Computed values

a 6-atom W cluster on Ir(111), lowest flat-lying form | r²SCAN+rVV10 | r_min(W-W) within the cluster 2.60 Å | shortest distance to a surface Ir atom 2.49 Å | Q_Bader of the cluster 2.94 e | sum of the Hirshfeld spin moments of the cluster atoms 0.0 μB | adhesion energy relative to the free cluster frozen in its supported geometry (positive = bound) 25.26 eV
W in Im-3m, in compression along [110], other stresses relaxed | DFT (r2SCAN) | transverse strain ε⊥ orthogonal to [001] and the load under an applied compressive strain of 11.2% 3.5 % | transverse strain ε⊥ orthogonal to [001] and the load under an applied compressive strain of 12% 3.7 % | transverse strain ε⊥ orthogonal to [001] and the load under an applied compressive strain of 12.5% 3.7 % | transverse strain ε⊥ orthogonal to [001] and the load under an applied compressive strain of 13% 3.8 % | transverse strain ε⊥ orthogonal to [001] and the load under an applied compressive strain of 14% 3.7 %
gaseous GeMeI2, name: diiodo(methyl)germanium | ωB97M-V//ωB97X-D3(BJ) | I 5p character of the excess-electron orbital in the relaxed anion 35 % | Ge 4p character of the excess-electron orbital in the relaxed anion 31 % | Ge 4s character of the excess-electron orbital in the relaxed anion 20 % | C 2p character of the excess-electron orbital in the relaxed anion 9 % | r_rms of the extra electron's orbital in the relaxed anion 2.3 Å
LiRhGa2 in Fm-3m | RPBE + Boltzmann transport (remark: the same calculation in r2SCAN missed its lab check) | phonon-limited electrical resistivity at 295 K 21.4 uOhm cm | phonon-limited electrical resistivity at 373 K 27.2 uOhm cm | phonon-limited electrical resistivity at 673 K 48.5 uOhm cm